According to r2SCAN meta-GGA, TaBaO₃ (Pm3̄m) has a net magnetization of 0.00 μB per atom.
According to r²SCAN+rVV10, PbInAu₃ (P3̄m1) has a net magnetization of 0.00 μB per atom.
At the r2SCAN meta-GGA level, Ir₂RhNi (I4̄m2) (remark: the magnetic order is undecided) shows a net magnetization of 0.30 μB per atom.
According to DFT (PBE), LaPt3Be2 (P6/mmm) has a net magnetization of 0.00 μB per atom.
At the r2SCAN meta-GGA level, Sc2CO (R-3m) shows a net magnetization of 0.00 μB per atom.
At the r²SCAN+rVV10 level, CaHgO2 (R-3m) shows a net magnetization of 0.00 μB per atom.
According to DFT (PBE), HgZr (P4/mmm) has a net magnetization of 0.00 μB per atom.
At the r2SCAN meta-GGA level, ThAcN₂ (R3̄m) shows a net magnetization of 0.00 μB per atom.
At the r2SCAN meta-GGA level, InPd₂Ba₂ (Immm) (remark: the magnetic order is undecided) shows a net magnetization of 0.07 μB per atom.
At the r2SCAN meta-GGA level, melilite-type BeCa₂Si₂O₇ shows a net magnetization of 0.00 μB per atom.
At the DFT (PBE) level, rutile RuO₂ shows a net magnetization of 0.00 μB per atom.
According to r2SCAN meta-GGA, LaNi2Si2 (I4/mmm) has a net magnetization of 0.00 μB per atom.
According to r2SCAN meta-GGA, AgIr₃Ba₂ (R3̄m) has a net magnetization of 0.00 μB per atom.
At the r2SCAN meta-GGA level, AlN (Aem2) shows a net magnetization of 0.00 μB per atom.
At the r²SCAN+rVV10 level, Pb₂Pt (I4/mcm) shows a net magnetization of 0.00 μB per atom.
According to r2SCAN meta-GGA, scrutinyite-type SnO₂ has a net magnetization of 0.00 μB per atom.
At the r²SCAN+rVV10 level, Sr2HfSiO6 (Fm-3m) shows a net magnetization of 0.00 μB per atom.
At the BEEF-vdW level, AlCo₂Si₂ (P3̄m1) shows a net magnetization of 0.00 μB per atom.
According to r2SCAN meta-GGA, RhCoO₃ (R3c) has a net magnetization of 0.00 μB per atom.
According to DFT (PBE), VMn (P4/nmm) has a net magnetization of 0.00 μB per atom.
According to r²SCAN+rVV10, ZnAl2S4 (P21/m) has a net magnetization of 0.00 μB per atom.
At the r2SCAN meta-GGA level, NiAl12 (I4/mmm) shows a net magnetization of 0.00 μB per atom.
At the r2SCAN meta-GGA level, TmRh3B2 (P6/mmm) (remark: 4f moments left out) shows a net magnetization of 0.00 μB per atom.
According to r2SCAN meta-GGA, LiRbO (Pnma) has a net magnetization of 0.00 μB per atom.